Calculated properties

Within MACE-MPA-0 (machine-learned potential), TiIrCuGa in F-43m (remark: without LO-TO splitting) is found to have a highest Γ-point phonon frequency of 214 cm^-1.